Compound & Symmetry & Case & Method & Remark & Result \\
\hline
CaSe2Sn & P4/mmm, No. 123 & - & HSE & - & density 4.89 g/cm^3; energy above the convex hull of competing phases 20 meV atom⁻¹ \\
chalcopyrite GaAlAs2 & I-42d & - & HSEsol & - & theoretical minimum vertical gap between the valence and conduction bands 1.97 eV; theoretical band gap in the presence of spin-orbit coupling 1.85 eV; density 4.57 g/cm^3; energy above the convex hull of competing phases 4 meV atom⁻¹ \\
Rh6Sn5Bi & P31m & - & r²SCAN & - & total magnetic moment per atom 0.00 μ_B/atom \\
BiCdO3 & R3, No. 146 & - & HSE & - & theoretical VBM–CBM gap 1.81 eV \\
HP-Bi2O3 & P31c & - & r²SCANh & with spin-orbit coupling & energy above the convex hull of competing phases 49 meV atom⁻¹ \\
alpha-SeSn & Pnma, No. 62 & - & r²SCAN+rVV10 & - & highest directional κL at 300 K (r2SCAN+vdW) 2.9 W m⁻¹ K⁻¹ \\
AsAuP2Si2 & Cmc2_1, No. 36 & (110)-oriented surface & r²SCAN & - & surface energy γ 0.32 J/m² \\
CuO3Ra2 & Immm, No. 71 & - & r²SCAN+U & - & modulus of rigidity 34 GPa; Young's modulus E 90 GPa \\
NaCa2PbSe3Br & Pmmm & (100) surface & r²SCAN & may be polar & surface energy γ 0.38 J/m² \\
O6SZn7 & P2_1, No. 4 & temperature: 300 & Boltzmann equation in the hybrid HSE06 & - & average lattice thermal conductivity at 300 K from the Boltzmann transport equation (HSE06) 18.99 W m⁻¹ K⁻¹; mean frequency-normalised phonon linewidth at 300 K from HSE06 Boltzmann transport 1.17 %; coherence fraction κC/κL at 300 K (HSE06, BTE) 2.75 % \\
HgPd2 & P-3m1, No. 164 & (01-11)-oriented surface & r²SCAN+rVV10 & - & work function 4.87 eV \\
NaAgAl2O4 & P21 & - & r²SCAN+rVV10 & - & density 4.17 g/cm^3; energy above the convex hull of competing phases 54 meV atom⁻¹; crystal binding energy relative to isolated atoms 5.38 eV per atom \\